Calculated properties

The reaction Ru(EtCp)2 → Ru(EtCp)* + EtCp* (Ru(EtCp)2 = bis(ethylcyclopentadienyl)ruthenium) on (1̄11) facet of monoclinic HfO₂ bearing 2.3 terminal and 2.3 bridging hydroxyl (OH) groups per square nanometer (1.31 nm² supercell) was studied in r2SCAN+rVV10 (remark: this method missed its lab check on barriers), where its activation barrier relative to the adsorbed state equals 2.67 eV and its ETS relative to the separated reactants equals 1.52 eV. The reaction C2F3O2* + H2 → CF3COOH + H* at a full inhibitor layer of CF3COOH (bound by CF3COOH → C2O2F3* + ½ H2; 6.3 per nm²) on pristine Ru(0001) (1.57 nm² supercell) was studied in rev-vdW-DF2//r2SCAN+rVV10 (remark: r2SCAN+rVV10 missed its lab check on layers' densities and losses), where its activation barrier relative to the adsorbed state equals 0.88 eV, its ETS relative to the separated reactants equals 0.42 eV, its final-state energy with products adsorbed, relative to reactants at infinite separation equals -0.15 eV, its net reaction energy with reactants and products at infinite separation equals -0.09 eV and its byproduct desorption energy, E_des equals 0.06 eV. The reaction [C6H5N]H* + Mo(NtBu)2(NMe2)2 → [C6H5N]Mo(NtBu)2(NMe2)* + HNMe2 (Mo(NtBu)2(NMe2)2 = bis(tert-butylimido)bis(dimethylamido)molybdenum) at a full inhibitor layer of aniline (bound by aniline → C6H6N* + ½ H2; 2.7 per nm²) on pristine W(110) (1.48 nm² supercell, gas pressure 10 Pa) was studied in transition-state theory on r2SCAN+rVV10 (remark: not checked against measurements; from a constrained structure, not a true saddle; with estimated vibrations), where its common logarithm of the net per-site reaction rate in s⁻¹ at 150 °C, competition from other reactions ignored equals -8.2, its common logarithm of the net per-site reaction rate in s⁻¹ at 250 °C, competition from other reactions ignored equals -7.9 and its common logarithm of the net per-site reaction rate in s⁻¹ at 350 °C, competition from other reactions ignored equals -7.6. Within transition-state theory on optB88-vdW//r2SCAN+rVV10, the reaction O-H* + HfCl4 → O-HfCl3* + HCl at a full inhibitor layer of 3-hexyne (bound by hexyne + H* → C6H11*; 3.1 per nm²), less one molecule per cell, on TiN(111) surface with a full O monolayer at bulk-continuation N sites, one in three O present as O-H (1.62 nm² supercell, gas pressure 10 Pa) (remark: not checked against measurements; the top may be a constrained point on the way into the layer; with estimated vibrations) is found to have a common logarithm of the net per-site reaction rate in s⁻¹ at 150 °C, competition from other reactions ignored of -0.5, a common logarithm of the net per-site reaction rate in s⁻¹ at 250 °C, competition from other reactions ignored of -0.7 and a common logarithm of the net per-site reaction rate in s⁻¹ at 350 °C, competition from other reactions ignored of -0.9. The reaction C4H11O2Si* + H2 → C4H12O2Si + H* at a full inhibitor layer of butyltrihydroxysilane (bound by Si(nBu)(OH)3 + H* → SiC4H11O2* + H2O; 2.8 per nm²) on a-SiO₂ slab with 4.1 surface OH per nm² (1.45 nm² supercell, gas pressure 10 Pa) was studied in transition-state theory on optB88-vdW//r2SCAN+rVV10 (remark: r2SCAN+rVV10 missed its lab check on layers' densities and losses; one patch of a glass that a learned potential made; the slab has a lower form), where its common logarithm of the net per-site reaction rate in s⁻¹ at 150 °C, competition from other reactions ignored equals -28.1, its common logarithm of the net per-site reaction rate in s⁻¹ at 250 °C, competition from other reactions ignored equals -22.2, its common logarithm of the net per-site reaction rate in s⁻¹ at 350 °C, competition from other reactions ignored equals -18.2 and its common logarithm of the net per-site reaction rate in s⁻¹ at 450 °C, competition from other reactions ignored equals -15.3. The reaction Ta(NMe2)5 → Ta(NMe2)4* + NMe2* (Ta(NMe2)5 = pentakis(dimethylamido)tantalum) at a full inhibitor layer of aniline (bound by aniline → C6H6N* + ½ H2; 5.4 per nm²) on pristine Cu(111) (1.48 nm² supercell, gas pressure 10 Pa) was studied in transition-state theory on rev-vdW-DF2//r2SCAN+rVV10 (remark: not checked against measurements; a higher saddle may lie on the way; a product has no bond to the surface, and might desorb; a surface atom is drawn up, over an unknown barrier; an unconfirmed saddle; with estimated vibrations), where its log10 of the reverse rate constant in s⁻¹ at 250 °C equals 10.1. Within transition-state theory on r2SCAN+rVV10, the reaction MoO2Cl2 → MoO2Cl* + Cl* at a full inhibitor layer of aniline (bound by aniline + OH* → C6H6N* + H2O; 3.3 per nm²) on hydroxylated hexagonal La₂O₃(0001) slab with a surface OH concentration of 10.0 nm⁻² (1.20 nm² supercell, gas pressure 10 Pa) (remark: not checked against measurements; from a constrained structure, not a true saddle; the constraint may raise the top; the slab has a lower form; the surface has many forms, and lower ones may exist; with estimated vibrations) is found to have a log10 of the frequency factor for reaction of the adsorbed molecule in s⁻¹ at 400 °C of 12.4 and a base-10 logarithm of the unimolecular rate constant from the adsorbed state in s⁻¹ at 400 °C of 5.7. The reaction O-[C6H12BO2]* + MoO2Cl2 → O-MoO2Cl* + [C6H12BO2]Cl at a full inhibitor layer of pinacolborane (bound by HBpin + H* → BC6H12O2* + H2; 2.7 per nm²) on a-Al₂O₃ slab with 7.2 surface OH per nm² (1.11 nm² supercell) was studied in r2SCAN+rVV10 (remark: an unconfirmed saddle; one patch of a glass that a learned potential made; the slab has a lower form), where its atoms-in-molecules (AIM) charge of the reacting O atom at the transition state equals -1.27 e, its atoms-in-molecules (AIM) charge of the reacting B atom at the transition state equals 2.32 e, its atoms-in-molecules (AIM) charge of the reacting Mo atom at the transition state equals 2.57 e and its atoms-in-molecules (AIM) charge of the reacting Cl atom at the transition state equals -0.73 e.